Simulation summary

| Formula | Symmetry | Functional | Net moment [μB/atom] |
|---|---|---|---|
| La15Y4In | P4/mmm | DFT-r2SCAN | 0.00 |
| Ti$_{2}$O$_{2}$(PO$_{4}$) | C2/m, no. 12 | r2SCAN+U | 0.00 |
| Co$_{2}$Sb$_{3}$ | R$\bar{3}$c, no. 167 | DFT-r2SCAN | 0.14 |
| CrMnRuSn | F$\bar{4}$3m, no. 216 | DFT-r2SCAN | 0.27 |